Nb(OEt)5 adsorbed on α-cristobalite SiO2(101) with 4.9 single silanols per nm², non-dissociative adsorption, θ = 0.61 nm⁻²; r²SCAN+rVV10 (remark: this method missed its lab check; counts from the monomer, though the vapour can be largely dimers); adsorbate binding energy E_b (more negative = stronger binding): -1.53 eV
a 5-atom Al cluster on bare TiN(111), ending in Ti, lowest heaped or upright form; PBEsol (remark: the slab's magnetism may be an artefact); closest Al···Al contact within the cluster: 2.58 Å; shortest bond length to surface Ti: 2.60 Å; Σq_Bader over the cluster atoms: -1.57 e; net spin magnetisation of the cluster by Hirshfeld partitioning: 0.0 μ_B; cluster/support interaction energy with the isolated cluster kept at its adsorbed geometry (positive for attraction): 11.16 eV
zinc-blende CdS (F-43m), substitutional antimony impurity at the sulfur site; HSE06 (remark: a further charge may be stable; not checked against measurements); q_min (lowest stable charge state): -1 e
ligand-exchange channel of the gas-phase MoCl5 + SiH3N(CH3)2 reaction leading to Mo(N(CH3)2)Cl4 + SiH3Cl; transition-state theory with Eckart tunneling on r²SCAN-D4//ωB97X-D3(BJ) (remark: not checked against measurements; overstated, as the saddle lies below the reactants); base-10 logarithm of the limiting high-pressure rate constant k_∞ in cm³ molecule⁻¹ s⁻¹ at 100 °C: -18.7; base-10 logarithm of the limiting high-pressure rate constant k_∞ in cm³ molecule⁻¹ s⁻¹ at 200 °C: -18.3; base-10 logarithm of the limiting high-pressure rate constant k_∞ in cm³ molecule⁻¹ s⁻¹ at 300 °C: -18.0; base-10 logarithm of the limiting high-pressure rate constant k_∞ in cm³ molecule⁻¹ s⁻¹ at 400 °C: -17.8
surface-hydroxylated m-HfO2(-111) (2.3 OH_t and 2.3 OH_br per nm²), O atom (in C2H3O2; bonded to C, and to Hf of the surface; one of 2 alike) of reacted acetic acid (split into C2H3O2 (on Hf) and H (on O)), surface coverage 0.76 nm⁻²; HSE06 ΔSCF on r²SCAN+rVV10 geometries (remark: its lab check passed, but had no case like this; other products may be lower); O 1s binding energy (referenced to the vacuum level of the adsorbate-free surface, calibrated to one measured line): 537.21 eV; O 1s chemical shift referenced to the substrate's own O 1s line: 2.01 eV
amorphous-phase InGaZnO4, O atom (neighbours Ga at 2.04 Å (which has 5 O), In at 2.05 Å (5 O), In at 2.18 Å (6 O); 2.61 Å from the defect) at interstitial H (charge -1; as H on metal; nearest metals Zn at 1.7 Å, Zn at 1.7 Å, In at 2.6 Å, Ga at 3.3 Å and Zn at 3.3 Å); r²SCAN (remark: such values missed their lab check; a learned potential made the glass; usually not the lowest form at this charge); ¹⁷O quadrupolar coupling constant C_Q: -4.82 MHz; η_Q: 0.65
a-In–Ga–Zn–O with cation ratio In:Ga:Zn = 4:2:3, H atom (neighbours In at 1.77 Å (which has 5 O), In at 2.18 Å (4 O); nearest O at 2.38 and 2.45 Å) at interstitial H (charge -1; as H on metal; nearest metals In at 1.8 Å, In at 2.2 Å, Zn at 2.4 Å, In at 2.5 Å and In at 3.1 Å); LAK on r²SCAN geometries (remark: such values missed their lab check, which had only other elements; a learned potential made the glass; usually not the lowest form at this charge); C_Q(²H): 0.048 MHz; η_Q: 0.40
2H-WS2 (P63/mmc), silicon in an interstitial position; G0W0 from r²SCAN + r²SCAN+rVV10 relaxation energies (remark: a lower state may be missing; not converged with the cell's size; not checked against measurements); (+1/+2) double donor level above the valence band: 0.75 eV